Simulation summary

antipolar o-phase of HfO2 with space group P 2_1/b 2_1/c 2_1/a (Pbca), clamped to the polar phase's (101) plane at -1% biaxial strain, in its own lowest orientation / DFT-r2SCAN (remark: not checked against measurements) / energy relative to the polar o-phase (Pca2_1) film: -20.2 meV per formula unit
tetragonal (P42/nmc) phase of Hf0.5Zr0.5O2 doped with Y on 6.25% of cation sites, with 1.56% of the O sites vacant for charge compensation, clamped to the polar phase's (001) plane at +3% biaxial strain, in its own lowest orientation, one quasi-random Hf15Zr15Y2O63 cell / DFT-PBEsol (remark: the same calculation in r2SCAN+rVV10 missed its lab check; the tetragonal cell is distorted, and is tetragonal only on average) / energy relative to the polar o-phase (Pca2_1) film: -6.5 meV per formula unit
t-phase Hf0.5Zr0.5O2 (space group P42/nmc) with 6.25 cation% Ge, clamped to the polar phase's (001) plane at -1% biaxial strain, in its own lowest orientation, one quasi-random Hf15Zr15Ge2O64 cell / DFT (LDA) (remark: the same calculation in r2SCAN+rVV10 missed its lab check) / energy relative to the polar o-phase (Pca2_1) film: -2.0 meV per formula unit
monoclinic Hf0.5Zr0.5O2, space group P21/c, with Ce substituted on 6.25% of the cation sublattice, clamped to the polar phase's (001) plane at -1% biaxial strain, in its own lowest orientation, one quasi-random Hf15Zr15Ce2O64 cell / r²SCAN+rVV10 (remark: not checked against measurements) / energy relative to the polar o-phase (Pca2_1) film: -15.9 meV per formula unit
antipolar orthorhombic (Pbca) Hf0.5Zr0.5O2 with Ca on 3.12% of the cation sites and compensating vacancies on 1.56% of the O sites, clamped to the polar phase's (001) plane at -1% biaxial strain, in its own lowest orientation, one quasi-random Zr16Hf15CaO63 cell / DFT-r2SCAN (remark: not checked against measurements) / energy relative to the polar o-phase (Pca2_1) film: -16.8 meV per formula unit
La-doped antipolar orthorhombic Pbca Hf0.5Zr0.5O2 with 6.25% La on the cation sites and 1.56% charge-compensating O vacancies on the O sites, clamped to the polar phase's (001) plane at -2% biaxial strain, in its own lowest orientation, one quasi-random Hf15Zr15La2O63 cell / HSE06 on r²SCAN+rVV10 geometries (remark: not checked against measurements) / energy relative to the polar o-phase (Pca2_1) film: -36.1 meV per formula unit
monoclinic P21/c HfO2 with 3.12% cation-site Ca doping and 1.56% of O sites vacant for charge compensation, clamped to the polar phase's (001) plane at 0% biaxial strain, in its own lowest orientation, one quasi-random Hf31CaO63 cell / r²SCAN+rVV10 (remark: not checked against measurements) / energy relative to the polar o-phase (Pca2_1) film: -32.1 meV per formula unit
polar orthorhombic (Pca21) ZrO2 with Mg on 3.12% of the cation sites and compensating vacancies on 1.56% of the O sites, clamped to the polar phase's (001) plane at 0% biaxial strain, in its own lowest orientation, one quasi-random Zr31MgO63 cell / DFT (LDA) (remark: not checked against measurements) / energy relative to the polar o-phase (Pca2_1) film: 0.0 meV per formula unit
polar orthorhombic (Pca21) ZrO2 with Ce on 6.25% of the cation sites, clamped to the polar phase's (111) plane at -1% biaxial strain, in its own lowest orientation, one quasi-random Zr30Ce2O64 cell / r²SCAN+rVV10 (remark: not checked against measurements) / energy relative to the polar o-phase (Pca2_1) film: 0.0 meV per formula unit
monoclinic P21/c HfO2 with 3.12% cation-site Ba doping and 1.56% of O sites vacant for charge compensation, clamped to the polar phase's (001) plane at +1% biaxial strain, in its own lowest orientation, one quasi-random Hf31BaO63 cell / DFT (LDA) (remark: not checked against measurements) / energy relative to the polar o-phase (Pca2_1) film: -33.8 meV per formula unit
tetragonal (P42/nmc) phase of ZrO2 doped with Sc on 6.25% of cation sites, with 1.56% of the O sites vacant for charge compensation, clamped to the polar phase's (111) plane at -3% biaxial strain, in its own lowest orientation, one quasi-random Zr30Sc2O63 cell / DFT-r2SCAN (remark: the same calculation in r2SCAN+rVV10 missed its lab check; the tetragonal cell is distorted, and is tetragonal only on average) / energy relative to the polar o-phase (Pca2_1) film: -48.1 meV per formula unit
Sr-doped antipolar orthorhombic Pbca HfO2 with 3.12% Sr on the cation sites and 1.56% charge-compensating O vacancies on the O sites, clamped to the polar phase's (111) plane at -3% biaxial strain, in its own lowest orientation, one quasi-random Hf31SrO63 cell / DFT-r2SCAN (remark: not checked against measurements) / energy relative to the polar o-phase (Pca2_1) film: -30.0 meV per formula unit
tetragonal (P42/nmc) phase of ZrO2 doped with Al on 6.25% of cation sites, with 1.56% of the O sites vacant for charge compensation, clamped to the polar phase's (001) plane at -3% biaxial strain, in its own lowest orientation, one quasi-random Zr30Al2O63 cell / DFT-r2SCAN (remark: the same calculation in r2SCAN+rVV10 missed its lab check) / energy relative to the polar o-phase (Pca2_1) film: -34.7 meV per formula unit
antipolar orthorhombic (Pbca) HfO2 with Mg on 3.12% of the cation sites and compensating vacancies on 1.56% of the O sites, clamped to the polar phase's (111) plane at +1% biaxial strain, in its own lowest orientation, one quasi-random Hf31MgO63 cell / DFT (LDA) (remark: not checked against measurements) / energy relative to the polar o-phase (Pca2_1) film: -9.7 meV per formula unit
polar orthorhombic (Pca21) ZrO2 with Ge on 6.25% of the cation sites, clamped to the polar phase's (001) plane at 0% biaxial strain, in its own lowest orientation, one quasi-random Zr30Ge2O64 cell / r²SCAN+rVV10 (remark: not checked against measurements) / energy relative to the polar o-phase (Pca2_1) film: 0.0 meV per formula unit
tetragonal P42/nmc Hf0.5Zr0.5O2, clamped to the polar phase's (111) plane at -2% biaxial strain, in its own lowest orientation, one quasi-random Hf16Zr16O64 cell / HSE06 on r²SCAN+rVV10 geometries (remark: the same calculation in r2SCAN+rVV10 missed its lab check; the tetragonal cell is distorted, and is tetragonal only on average) / energy relative to the polar o-phase (Pca2_1) film: 7.1 meV per formula unit
Gd-doped antipolar orthorhombic Pbca Hf0.5Zr0.5O2 with 6.25% Gd on the cation sites and 1.56% charge-compensating O vacancies on the O sites, clamped to the polar phase's (001) plane at 0% biaxial strain, in its own lowest orientation, one quasi-random Hf15Zr15Gd2O63 cell / DFT-PBEsol (remark: not checked against measurements) / energy relative to the polar o-phase (Pca2_1) film: -8.1 meV per formula unit
tetragonal (P42/nmc) phase of HfO2 doped with Al on 6.25% of cation sites, with 1.56% of the O sites vacant for charge compensation, clamped to the polar phase's (111) plane at +1% biaxial strain, in its own lowest orientation, one quasi-random Hf30Al2O63 cell / r²SCAN+rVV10 (remark: this method missed its lab check; the tetragonal cell is distorted, and is tetragonal only on average) / energy relative to the polar o-phase (Pca2_1) film: 26.1 meV per formula unit
m-ZrO2 (P21/c), clamped to the polar phase's (001) plane at +3% biaxial strain, in its own lowest orientation / DFT-PBEsol (remark: not checked against measurements) / energy relative to the polar o-phase (Pca2_1) film: -115.5 meV per formula unit
polar orthorhombic (Pca21) ZrO2 with Sr on 3.12% of the cation sites and compensating vacancies on 1.56% of the O sites, clamped to the polar phase's (111) plane at -2% biaxial strain, in its own lowest orientation, one quasi-random Zr31SrO63 cell / DFT-r2SCAN (remark: not checked against measurements) / energy relative to the polar o-phase (Pca2_1) film: 0.0 meV per formula unit
tetragonal (P42/nmc) HfO2 with Ce on 6.25% of the cation sites, clamped to the polar phase's (001) plane at 0% biaxial strain, in its own lowest orientation, one quasi-random Hf30Ce2O64 cell / DFT (LDA) (remark: the same calculation in r2SCAN+rVV10 missed its lab check) / energy relative to the polar o-phase (Pca2_1) film: 59.9 meV per formula unit
Y-doped antipolar orthorhombic Pbca ZrO2 with 6.25% Y on the cation sites and 1.56% charge-compensating O vacancies on the O sites, clamped to the polar phase's (111) plane at -2% biaxial strain, in its own lowest orientation, one quasi-random Zr30Y2O63 cell / DFT-PBEsol (remark: not checked against measurements) / energy relative to the polar o-phase (Pca2_1) film: -7.3 meV per formula unit
monoclinic P21/c Hf0.5Zr0.5O2 with 6.25% cation-site Ga doping and 1.56% of O sites vacant for charge compensation, clamped to the polar phase's (001) plane at -1% biaxial strain, in its own lowest orientation, one quasi-random Hf15Zr15Ga2O63 cell / DFT-PBEsol (remark: not checked against measurements) / energy relative to the polar o-phase (Pca2_1) film: -40.8 meV per formula unit
monoclinic P21/c ZrO2 with 3.12% cation-site Ca doping and 1.56% of O sites vacant for charge compensation, clamped to the polar phase's (001) plane at -1% biaxial strain, in its own lowest orientation, one quasi-random Zr31CaO63 cell / r²SCAN+rVV10 (remark: not checked against measurements) / energy relative to the polar o-phase (Pca2_1) film: -20.3 meV per formula unit
tetragonal (P42/nmc) phase of ZrO2 doped with Gd on 6.25% of cation sites, with 1.56% of the O sites vacant for charge compensation, clamped to the polar phase's (111) plane at 0% biaxial strain, in its own lowest orientation, one quasi-random Zr30Gd2O63 cell / HSE06 on r²SCAN+rVV10 geometries (remark: the same calculation in r2SCAN+rVV10 missed its lab check) / energy relative to the polar o-phase (Pca2_1) film: 7.6 meV per formula unit
monoclinic (P21/c) Hf0.5Zr0.5O2 with Sc on 6.25% of the cation sites and compensating vacancies on 1.56% of the O sites, clamped to the polar phase's (001) plane at +2% biaxial strain, in its own lowest orientation, one quasi-random Hf15Zr15Sc2O63 cell / DFT-PBEsol (remark: not checked against measurements) / energy relative to the polar o-phase (Pca2_1) film: -86.6 meV per formula unit
antipolar Pbca phase of Hf0.5Zr0.5O2 with uncompensated oxygen vacancies at 1.56% of the oxygen sites, clamped to the polar phase's (001) plane at -2% biaxial strain, in its own lowest orientation, one quasi-random Hf16Zr16O63 cell / HSE06 on r²SCAN+rVV10 geometries (remark: not checked against measurements) / energy relative to the polar o-phase (Pca2_1) film: -44.0 meV per formula unit
antipolar Pbca phase of HfO2 with uncompensated oxygen vacancies at 1.56% of the oxygen sites, clamped to the polar phase's (001) plane at -2% biaxial strain, in its own lowest orientation, Hf32O63 cell / HSE06 on r²SCAN+rVV10 geometries (remark: not checked against measurements) / energy relative to the polar o-phase (Pca2_1) film: -54.7 meV per formula unit
Y/Nb-codoped ZrO2 in the antipolar Pbca phase, 6.25 cation% Y and 6.25 cation% Nb, clamped to the polar phase's (001) plane at 0% biaxial strain, in its own lowest orientation, one quasi-random Zr28Y2Nb2O64 cell / DFT (LDA) (remark: not checked against measurements) / energy relative to the polar o-phase (Pca2_1) film: -12.1 meV per formula unit
Si:HfO2 in the non-polar Pbcn phase, 6.25% Si on cation sites, clamped to the polar phase's (001) plane at -2% biaxial strain, in its own lowest orientation, one quasi-random Hf30Si2O64 cell / r²SCAN+rVV10 (remark: not checked against measurements) / energy relative to the polar o-phase (Pca2_1) film: -5.3 meV per formula unit
Al-doped antipolar orthorhombic Pbca Hf0.5Zr0.5O2 with 6.25% Al on the cation sites and 1.56% charge-compensating O vacancies on the O sites, clamped to the polar phase's (111) plane at 0% biaxial strain, in its own lowest orientation, one quasi-random Hf15Zr15Al2O63 cell / HSE06 on r²SCAN+rVV10 geometries (remark: not checked against measurements) / energy relative to the polar o-phase (Pca2_1) film: 7.1 meV per formula unit
t-phase HfO2 (space group P42/nmc) with 6.25 cation% Ti, clamped to the polar phase's (111) plane at +1% biaxial strain, in its own lowest orientation, one quasi-random Hf30Ti2O64 cell / r²SCAN+rVV10 (remark: this method missed its lab check; the tetragonal cell is distorted, and is tetragonal only on average) / energy relative to the polar o-phase (Pca2_1) film: 55.0 meV per formula unit